Calculated properties

At the r2SCAN level, Sn₂Cd₂SeTe₃ (R3m, #160) shows a softest optical mode frequency at q = 0 (negative if unstable) of 24.96 cm^-1.